Calculated properties

| Compound | System | Functional | Remark | Enthalpy of reaction at 298 K [eV] |
|---|---|---|---|---|
| reaction Ta(N(CH3)2)5(g) + 3/2 [AlCl3]2(g) + 2 H2(g) → Al3Ta(s) + 5 CH3NCH2(g) + 9 HCl(g) | - | ωB97M(2) with measured sublimation enthalpies and rev-vdW-DF2's formation energy of the solid | the same calculation in ωB97M-V missed its lab check | 16.77 |
| gas-to-solid reaction forming one TaSi₂(s) from TaF₅(g) and 13/4 Si₃H₈(g), with 5/4 SiF₄(g) and 13/2 SiH₄(g) as by-products | - | CCSD(T) with measured sublimation enthalpies and rev-vdW-DF2's formation energy of the solid | - | -4.52 |
| Mo(CH₂CHCH₂)₄ (g) + 6 O₂ (g) = Mo (s) + 12 CO (g) + 10 H₂ (g) | - | CCSD(T) with measured sublimation enthalpies | - | -17.59 |
| reaction Ru(C2H5)Cp(CO)2(g) + CH3OH(g) → Ru(s) + 7/2 C2H4(g) + 3 CO(g) | - | CCSD(T) with measured sublimation enthalpies | - | 2.78 |
| reaction Ir(acac)(CO)2(g) + 9/2 O2(g) → Ir(s) + 6 CO2(g) + CO(g) + 7/2 H2(g) | acac: acetylacetonate | ωB97M-V with measured sublimation enthalpies | this method missed its lab check | -18.25 |
| the reaction Ni(dmap)2(g) + SiHCl3(g) + H2(g) → NiSi(s) + CH3N(CH3)CH2C(CH3)O(g) + CH3CHCH2(g) + CH3NCH2(g) + 3 HCl(g) + H2O(g) | dmap: 1-dimethylamino-2-propoxide | ωB97M(2) with measured sublimation enthalpies and rev-vdW-DF2's formation energy of the solid | the same calculation in ωB97M-V missed its lab check | 3.30 |
| reaction RhF₆(g) + 3/2 CH₃OH(g) → Rh(s) + 3/2 CO(g) + 6 HF(g) | - | ωB97M(2) with measured sublimation enthalpies | the same calculation in ωB97M-V missed its lab check | -8.27 |
| reaction Nb(N(CH3)2)5(g) + 2 SiHCl3(g) → NbSi2(s) + 5 CH3NCH2(g) + 1/2 H2(g) + 6 HCl(g) | - | ωB97M-V with measured sublimation enthalpies and rev-vdW-DF2's formation energy of the solid | this method missed its lab check | 7.99 |
| the reaction MoH2Cp2(g) + 2 SiH4(g) → MoSi2(s) + 2 CpH(g) + 4 H2(g) | - | CCSD(T) with measured sublimation enthalpies and rev-vdW-DF2's formation energy of the solid | - | -2.05 |
| the reaction CoH(PF3)4(g) + Al(CH3)3(g) → CoAl(s) + 4 PF3(g) + C2H6(g) + CH4(g) | - | ωB97M(2) with measured sublimation enthalpies and rev-vdW-DF2's formation energy of the solid | the same calculation in ωB97M-V missed its lab check | 1.82 |
| reaction Ni(Me-amd)2(g) + 2/3 Si3H8(g) → NiSi2(s) + 2 CH3NC(CH3)NCH2(g) + 11/3 H2(g) | Me-amd: N,N'-dimethylacetamidinate | ωB97M-V with measured sublimation enthalpies and rev-vdW-DF2's formation energy of the solid | this method missed its lab check | -0.20 |
| reaction 3 NiCp2(g) + 2 SiCl4(g) + 7 H2(g) → Ni3Si2(s) + 6 CpH(g) + 8 HCl(g) | - | ωB97M(2) with measured sublimation enthalpies and rev-vdW-DF2's formation energy of the solid | the same calculation in ωB97M-V missed its lab check | 3.84 |
| reaction 3 Mo(C6H6)2(g) + SiH4(g) → Mo3Si(s) + 6 C6H6(g) + 2 H2(g) | - | ωB97M-V with measured sublimation enthalpies and rev-vdW-DF2's formation energy of the solid | this method missed its lab check | -7.89 |
| reaction TiCl4(g) + 14/3 Al(CH3)2Cl(g) + 7/2 H2(g) → TiAl(s) + 7/3 Al(CH3)Cl2(g) + 4/3 AlCl3(g) + 7 CH4(g) | - | ωB97M-V with measured sublimation enthalpies and rev-vdW-DF2's formation energy of the solid | this method missed its lab check | -4.80 |
| reaction Co(iPr-dad)2(g) + SiH3N(CH3)2(g) → CoSi(s) + 2 CH3CH(CH3)NCCHNC(CH3)CH3(g) + CH3NCH2(g) + 4 H2(g) | iPr-dad: 1,4-diisopropyl-1,4-diazabutadiene | ωB97M-V with measured sublimation enthalpies and rev-vdW-DF2's formation energy of the solid | this method missed its lab check | 3.60 |
| reaction Ni(CH2CHCH2)Cp(g) + 5 Al(CH3)3(g) → NiAl3(s) + 2 AlCp(g) + 13/2 C2H2(g) + 16 H2(g) | - | ωB97M(2) with measured sublimation enthalpies and rev-vdW-DF2's formation energy of the solid | the same calculation in ωB97M-V missed its lab check | 20.63 |